Computed values

Compound, Symmetry, Theory, U-6d N(E_F) per eV per U atom, U-5f N(E_F) per eV per U atom, As-4s N(E_F) per eV per As atom, As-4p N(E_F) per eV per As atom, P-3p N(E_F) per eV per P atom
UAsP, P4/nmm, r2SCAN meta-GGA, 0.067, 0.83, 0.025, 0.15, 0.054